First-principles data

Crystal	Space group	Theory	Result
Zr2Co2Sn	Cmmm, #65	MACE-MPA-0 (machine-learned potential)	Voigt–Reuss–Hill shear modulus 48.27 GPa; Young's modulus (Voigt–Reuss–Hill average) 126.0 GPa; ν_VRH 0.305; polycrystalline P-wave velocity 4.684 km s⁻¹; polycrystalline transverse sound velocity 2.481 km s⁻¹; Debye temperature from elastic constants 316.5 K
ordered ZnGe0.5Si0.5As2	I-42m, #121	PBEsol	Voigt–Reuss–Hill shear modulus 39.56 GPa; Young's modulus (Voigt–Reuss–Hill average) 100.2 GPa; elastic stiffness constant C11 106.5 GPa; elastic stiffness constant C12 52.56 GPa; elastic stiffness constant C13 53.27 GPa; elastic stiffness constant C33 111.1 GPa
CaLaCdCu	F-43m, #216	PET-OMAD-S (machine-learned potential)	Voigt–Reuss–Hill shear modulus 19.56 GPa; Young's modulus (Voigt–Reuss–Hill average) 51.77 GPa; elastic stiffness constant C11 66.89 GPa; elastic stiffness constant C12 39.71 GPa; elastic stiffness constant C44 24.98 GPa; ν_VRH 0.323
Zn3Hg3SeTe5	Pmm2, #25	Stillinger-Weber (force field)	Voigt–Reuss–Hill shear modulus 17.51 GPa; Young's modulus (Voigt–Reuss–Hill average) 46.92 GPa; ν_VRH 0.340; polycrystalline P-wave velocity 3.209 km s⁻¹; polycrystalline transverse sound velocity 1.582 km s⁻¹; Debye temperature from elastic constants 170.3 K